rock-salt NiO | r2SCAN+U | formation energy -1.23 eV/atom; vs observed: formation enthalpy -244.35 kJ/mol (298 K)
Ga2CaTe4 (space group P-3m1) | r2SCAN meta-GGA | net magnetic moment 0.00 μB/atom
SnNi3O5 (space group P21/m) | r2SCAN+U+rVV10 | largest atomic moment 1.66 μB | magnetisation 0.00 T | lead of parallel spins over the best other order -101 meV per magnetic atom
ReLiO4 (space group F-43m) | r2SCAN meta-GGA | formation energy -1.97 eV/atom; vs observed: ReLiO4 (phase not stated): formation enthalpy -1060.4 kJ/mol, or -1.8317 eV/atom (298.15 K)
Mg2SiO4 (space group Cmmm) | r2SCAN meta-GGA | net magnetic moment 0.00 μB/atom
Mn4ZrSi2 (210) (space group P42/mnm) | r2SCAN meta-GGA | surface energy 1.97 J/m2
SnCoSi2 (space group P4/mmm) | r2SCAN meta-GGA | volume 16.5 Å³/atom
Na9Fe4Mo5O28P (space group R3m) | r2SCAN+U | density 3.77 g/cm³ | energy above competing phases 28 meV/atom